crystal & space group & case & method & remark & highest phonon wavenumber at q = 0 (without LO–TO splitting) [cm-1] & experiment \\
\hline
L12-ordered CoNi$_{3}$ & - & - & SevenNet-0 (machine-learned potential) & without LO-TO splitting & 296 & - \\
BaAsO$_{3}$ & R3m & - & MACE-MPA-0 (machine-learned potential) & without LO-TO splitting & 759 & - \\
FeBaO$_{3}$ & Pm-3m & - & PET-OMat-S (machine-learned potential) & without LO-TO splitting & 425 & - \\
As$_{2}$O$_{2}$Te & I4/mmm & - & DFT-PBEsol & without LO-TO splitting & 393 & - \\
IrLiRb$_{2}$Cl$_{6}$ & I4/m & - & DFT-PBEsol & without LO-TO splitting & 339 & - \\
Al4SnSiSe2 & I-4 & - & DFT (r2SCAN) & without LO-TO splitting & 432 & - \\
rutile titania & P4$_{2}$/mnm & shear strain of +5.4% between the [110] and [001] directions & DFT (r2SCAN) & without LO-TO splitting & 813 & unstrained TiO2 (rutile, P42/mnm): highest zone-centre phonon = 826 cm⁻¹ (Raman-active B2g mode) \\
ZnIr$_{2}$Zr & P4/mmm & - & BEEF-vdW & without LO-TO splitting & 211 & - \\
BiGaWO6 & P312, no. 149 & - & DFT (r2SCAN) & without LO-TO splitting & 795 & - \\
SnIn & P4/mmm & - & DFT (r2SCAN) & without LO-TO splitting & 81 & - \\
CuRhCa$_{2}$N & P4/mmm & - & SG4 & without LO-TO splitting & 827 & - \\
Bi$_{2}$SrO$_{6}$ & P-31m & under an applied pressure of 6 GPa & DFT (r2SCAN) & without LO-TO splitting & 612 & - \\
Al3N2As & P3m1 & on the lattice of Ga3N2As & DFT-PBEsol & without LO-TO splitting & 707 & - \\
ScTlGeBr6 & P312 & - & DFT-PBEsol & without LO-TO splitting & 242 & - \\
molybdenum triboride & R-3m & (0001) biaxial strain, ε = +2.4% & HSE12s & without LO-TO splitting & 898 & - \\
B2NP & P3m1 & - & PET-OMAD-S (machine-learned potential) & without LO-TO splitting & 964 & - \\
MgRb$_{2}$SiS$_{4}$ & I-42m & - & DFT-PBEsol & without LO-TO splitting & 502 & - \\
Ruddlesden–Popper Ta$_{2}$SrK$_{2}$O$_{7}$ & - & under an applied pressure of 6 GPa & DFT (r2SCAN) & without LO-TO splitting & 838 & - \\
WNbAl10 & P312 & - & hybrid DFT (HSE06) & without LO-TO splitting & 402 & - \\
Lu2AuO2 & I4/mmm & - & MACE-MPA-0 (machine-learned potential) & doubtful: it relaxed to a cell whose proportions differ from the given one's by over 8%; without LO-TO splitting & 499 & - \\
BeMgAsH & P3m1 & keeping the MgBePH lattice & DFT (r2SCAN) & without LO-TO splitting & 1607 & - \\
GaIn$_{3}$SeS$_{3}$ & Pm & - & DFT-PBEsol & doubtful: it relaxed to a cell whose proportions differ from the given one's by over 8%; without LO-TO splitting & 328 & - \\
Ti3Si & Pm-3n & on the lattice of V3Si & PET-OMat-S (machine-learned potential) & without LO-TO splitting & 391 & - \\
Mo$_{3}$N$_{2}$ & R-3c & - & PET-OMat-S (machine-learned potential) & without LO-TO splitting & 575 & - \\